First-principles data

Compound  System  Functional  Remark  Core-level P 2p3/2 binding energy (from the vacuum level of the adsorbate-free surface, calibrated to one measured line) [eV]  Core-level P 2p3/2 binding-energy shift (relative to the substrate's own line) [eV]  Initial-state part of the P 2p3/2 shift (relative to the substrate's own line) [eV]  Final-state (screening) part of the P 2p3/2 shift (relative to the substrate's own line) [eV]
bare InP(110)  surface P atom (bonded to H and 3 In; 0.4 Å below the adsorbate-free surface's top heavy atom) beside the adsorbed product of the step MeOH → OMe* + H* (MeOH dissociates at a bond to H), coverage 0.68 per nm²  r²SCAN ΔSCF on r²SCAN+rVV10 geometries  its lab check passed, but had no case like this; the product may have lower forms  134.08  0.76  0.30  0.46